DFT results

Compound; System; Method; Spin density summed over the first reactant's atoms
product complex of the gas-phase ligand exchange Cu(acac)2 + Si2H6 → CuH(acac) + CH3C(O)CHC(CH3)OSiH2SiH3; "doublet; acac: acetylacetonate"; ωB97X-D3(BJ); 0.73
the product complex of the gas-phase ligand exchange RuF5 + TiCl4 → RuClF4 + TiCl3F; quartet; ωB97X-D3(BJ); 2.71